Simulation summary

r2SCAN+rVV10 run on Zn-Ti co-doped wurtzite AlN with 8.33% Zn and 8.33% Ti on the cation sites, (0001) film, biaxial strain ε = +1%, one quasi-random cation arrangement in an Al40Zn4Ti4N48 cell (remark: not checked against measurements) finished: ε_11^S (static, ⊥ c) = 8.94, static relative permittivity ε_r along c at constant strain = 11.87
PBEsol with a finer k-mesh on r2SCAN+rVV10 geometries run on P4mm PbTiO3(001) ferroelectric capacitor with SrO-terminated SrRuO3(001) top and bottom electrodes in short circuit, 17 cation planes thick, ending in TiO2, cubic perovskite SrRuO3 strained to fit the film, abrupt single-domain model, with Hf in place of all the outermost cations at its top interface, polarized away from the top interface (remark: the same calculation in HSE06 missed its lab check; sensitive to spin; carriers spilled into the film in r2SCAN+rVV10, so barriers and fields reflect a pinned band edge, not the interface) finished: E_C − E_F at the interface that the polarisation points away from = 0.78 eV, electron Schottky barrier height with polarization pointing toward the interface = -0.25 eV, hole Schottky barrier height with polarization pointing away from the interface = 0.84 eV, hole barrier height for polarization directed toward the interface = 1.88 eV
harmonic transition-state theory on optB88-vdW//rev-vdW-DF2 run on Cl* + NH3* → HCl* + NH2* on Al-terminated RuAl(100) (remark: the same calculation in rev-vdW-DF2 missed its lab check on barriers; a lower minimum lies just before the saddle) finished: log10 of the forward rate coefficient in s⁻¹ per surface site at 200 °C, for unit coverages of the reactants = -3.9, log10 of the forward rate coefficient in s⁻¹ per surface site at 300 °C, for unit coverages of the reactants = -1.1, log10 of the forward rate coefficient in s⁻¹ per surface site at 400 °C, for unit coverages of the reactants = 0.9
r2SCAN+rVV10 run on unsupported 8-cation-layer (110) slab cleaved from ferroelectric o-HfO2 (Pca21), polar axis ∥ c, surface O-to-Cl exchange (2 Cl per O) at a coverage of 1 exchanged O per 36 Å² on each face (remark: not checked against measurements) finished: effective coordination number (ECoN) of cation layer 1, counted from the surface (average of the two surfaces) = 5.8, effective coordination number (ECoN) of cation layer 2, counted from the surface (average of the two surfaces) = 6.3, effective coordination number (ECoN) of cation layer 3, counted from the surface (average of the two surfaces) = 6.8, effective coordination number (ECoN) of cation layer 4, counted from the surface (average of the two surfaces) = 6.8
r2SCAN+rVV10 run on fluorinated monoclinic ZrO2(-111), with 18.0 F per nm², band of the Zr-F stretch of F bonded to two Zr (mixed with the antisymmetric Zr-F stretch of F bonded to three Zr; skeletal bend at Zr bonded to five F and three O; 6 modes per cell), lateral cell size 1.3 nm² (remark: less sure, as it couples to atoms that were held) finished: relative weight of the specified vibration in the band = 49 %
r2SCAN+rVV10 run on vacancy-compensated Mg-doped Pca2₁ HfO2, Mg on 3.12% of cation sites and vacancies on 1.56% of O sites, (001) film, -1% biaxial strain, one Hf31MgO63 SQS, lowest-barrier unconstrained switching path found, 32 f.u. finished: volume per cation at the transition state = 32.72 Å^3, theoretical bandgap energy (at the transition state) = 4.47 eV
rev-vdW-DF2 run on Cl* on Rh(211) finished: smallest bond length between Cl of the adsorbate and Rh of the surface = 2.35 angstrom
RPBE run on single adatom of Co on the Mo(110) substrate capped with one pseudomorphic Ag layer (remark: the same calculation in r2SCAN+rVV10 missed its lab check on metal adatoms; the clean slab's structure differs between functionals; the added element's arrangement is assumed) finished: adsorption energy referenced to the isolated gas-phase atom (negative if bound) = -2.137 eV